{"compound": "pristine Pd(111)", "system": "surface Pd atom (bonded to 9 Pd, and to C and W of the adsorbate; level with the adsorbate-free surface's top heavy atom) beside reacted W(CO)6 (split into C5O5W (on Pd) and CO (on Pd)), adsorbed at an areal density of 0.95/nm²", "method": "r²SCAN+rVV10", "remark": "other products may be lower", "d_min(Pd–Pd) [angstrom]": 2.66, "d_max(Pd–Pd) [angstrom]": 3.06, "substrate–adsorbate bond distance d(Pd–C) [angstrom]": 2.19, "substrate–adsorbate bond distance d(Pd–W) [angstrom]": 2.61}